Computed values

Crystal, Space group, Case, Method, Remark, Isotropic hyperfine parameter a for zirconium-91 [MHz]
baddeleyite-type HfO₂, -, "(Zr_Hf + La_Hf) complex, charge +1, spin 1, about C1 symmetry, nucleus: Zr with 7 O at 2.05 to 2.20 Å, part of the defect, 2.05 Å from the atom with the most spin", r2SCAN on HSE06 geometries, the isotropic part is numerically unsure by about 3 MHz; the isotropic part lacks core polarization; in a test radical the isotropic part was over 25% off the all-electron value, 6.41
monoclinic ZrO₂, No. 14, "point defect Tc_Zr, charge -1, spin 1, about C1 symmetry, nucleus: Zr with 7 O at 2.06 to 2.28 Å, 3.34 Å from the atom with the most spin", DD-PBE0 on HSE06 geometries, hardly checked against measurements for such a metal; the isotropic part is numerically unsure by about 3 MHz; the isotropic part lacks core polarization, -4.35